cubic MnCoFe<sub>4</sub>O<sub>8</sub> (F-43m, no. 216)
functional: LDA (VWN)
remark: doubtful: it includes the strain energy of another functional's geometry
formation energy referenced to the Fd-3m phases of CoFe<sub>2</sub>O<sub>4</sub> and MnFe<sub>2</sub>O<sub>4</sub>: -69.88 meV/atom